Relaxed structures from a DFT study of acetylacetone (enol) adsorbed on fluorinated rutile GeO2(110), with 5.6 terminal F and 5.6 bridging F per nm²

They can include metastable forms and reference structures, such as a clean host or a free molecule. Learned potentials proposed many of the starting structures, and made any amorphous part.

A slab (C5F24Ge48H8O86), relaxed in r2SCAN+rVV10 with the first 78 atoms held:
171
Lattice="10.6193 0 0 3.3333 10.0826 0 0 0 34" pbc="T T F"
F 0.001 0 5
F 2.326 1.68 5
F 4.652 3.361 5
F 6.977 5.042 5
F 9.302 6.722 5
F 11.627 8.402 5
F 6.473 0.841 5.663
F 8.798 2.521 5.663
F 11.123 4.201 5.662
F 2.83 5.882 5.662
F 5.155 7.562 5.662
F 7.481 9.243 5.663
Ge 0 0.001 6.717
Ge 2.326 1.681 6.717
Ge 4.651 3.361 6.717
Ge 6.977 5.042 6.717
Ge 9.302 6.722 6.717
Ge 11.627 8.403 6.717
O 8.725 0.173 6.83
O 4.22 1.508 6.831
O 11.05 1.853 6.83
O 6.546 3.189 6.831
O 2.756 3.534 6.83
O 8.871 4.869 6.831
O 5.082 5.214 6.83
O 11.197 6.55 6.83
O 7.407 6.895 6.83
O 2.903 8.23 6.83
O 9.733 8.575 6.83
O 5.228 9.91 6.83
Ge 5.31 0.001 6.934
Ge 7.635 1.681 6.933
Ge 9.961 3.361 6.933
Ge 1.667 5.042 6.933
Ge 3.992 6.722 6.933
Ge 6.318 8.403 6.933
O 6.473 0.841 8.081
O 8.798 2.521 8.082
O 11.123 4.201 8.081
O 2.829 5.882 8.081
O 5.155 7.562 8.081
O 7.48 9.243 8.081
O 0.001 0 8.687
O 2.326 1.681 8.687
O 4.651 3.361 8.687
O 6.977 5.042 8.687
O 9.302 6.722 8.687
O 11.628 8.402 8.687
Ge 1.163 0.841 9.883
Ge 3.489 2.521 9.883
Ge 5.814 4.201 9.883
Ge 8.139 5.882 9.883
Ge 10.465 7.562 9.883
Ge 12.79 9.243 9.883
O 8.341 0.704 9.957
Ge 6.473 0.841 10.008
O 4.604 0.977 9.957
O 10.666 2.385 9.957
Ge 8.798 2.521 10.009
O 6.93 2.657 9.957
O 2.373 4.065 9.957
Ge 11.123 4.201 10.009
O 9.255 4.338 9.958
O 4.698 5.745 9.957
Ge 2.83 5.882 10.008
O 11.581 6.018 9.957
O 7.023 7.426 9.957
Ge 5.155 7.562 10.008
O 3.287 7.699 9.958
O 9.349 9.106 9.957
Ge 7.481 9.243 10.008
O 5.612 9.379 9.957
O 0 0.001 11.112
O 2.326 1.681 11.112
O 4.651 3.361 11.112
O 6.976 5.042 11.112
O 9.302 6.722 11.112
O 11.627 8.403 11.112
O 6.472 0.841 11.89
O 8.797 2.521 11.89
O 11.122 4.201 11.89
O 2.829 5.883 11.889
O 5.156 7.564 11.89
O 7.48 9.244 11.89
Ge 0 0.001 12.984
O 8.751 0.137 13.046
O 4.193 1.545 13.048
Ge 2.325 1.681 12.984
O 11.076 1.818 13.045
O 6.52 3.226 13.047
Ge 4.651 3.362 12.984
O 2.782 3.499 13.044
O 8.845 4.905 13.048
Ge 6.976 5.043 12.984
O 5.108 5.179 13.044
O 11.171 6.585 13.047
Ge 9.302 6.723 12.985
O 7.434 6.859 13.045
O 2.876 8.266 13.048
Ge 11.627 8.403 12.985
O 9.759 8.539 13.046
O 5.201 9.947 13.049
Ge 5.309 0.001 13.115
Ge 7.635 1.681 13.114
Ge 9.959 3.36 13.114
Ge 1.666 5.041 13.108
Ge 3.995 6.724 13.11
Ge 6.319 8.403 13.116
O 6.473 0.84 14.317
O 8.8 2.52 14.318
O 11.126 4.201 14.317
O 2.83 5.88 14.312
O 5.155 7.56 14.318
O 7.48 9.242 14.319
O 10.616 0.003 14.922
O 2.321 1.686 14.92
O 4.648 3.367 14.917
O 6.974 5.048 14.92
O 9.3 6.724 14.923
O 11.625 8.404 14.921
Ge 1.161 0.84 16.062
Ge 3.49 2.52 16.059
Ge 5.817 4.203 16.06
Ge 8.137 5.885 16.069
Ge 10.461 7.567 16.066
Ge 12.786 9.246 16.064
O 8.365 0.67 16.182
O 4.577 1.015 16.171
O 10.693 2.352 16.186
O 6.906 2.695 16.174
O 2.401 4.035 16.192
O 9.23 4.375 16.178
O 4.717 5.709 16.19
O 11.557 6.056 16.178
O 7.046 7.392 16.186
O 3.256 7.734 16.176
O 9.373 9.074 16.182
O 5.582 9.415 16.177
Ge 6.471 0.843 16.276
Ge 8.797 2.522 16.28
Ge 11.121 4.204 16.27
Ge 2.826 5.887 16.253
Ge 5.154 7.565 16.279
Ge 7.478 9.245 16.283
F 10.617 -0.001 17.344
F 2.326 1.679 17.34
F 4.661 3.354 17.33
F 6.977 5.041 17.34
F 9.305 6.723 17.344
F 11.627 8.403 17.344
F 6.466 0.853 18.001
F 8.802 2.525 18.006
F 11.121 4.216 18.001
F 2.812 5.905 18.004
F 5.131 7.558 18.005
F 7.471 9.255 18.003
H 4.052 5.434 19.274
H 11.306 2.37 19.515
H 2.355 4.02 19.589
O 4.782 4.957 19.708
H 1.026 0.685 20.048
H 5.719 2.108 20.004
C 3.089 3.348 20.018
C 4.391 3.755 20.127
C 1.156 1.743 20.271
C 2.634 2.046 20.42
C 5.512 2.95 20.67
H 6.401 3.571 20.757
O 3.363 1.17 20.888
H 0.674 1.944 21.232
H 5.245 2.513 21.631
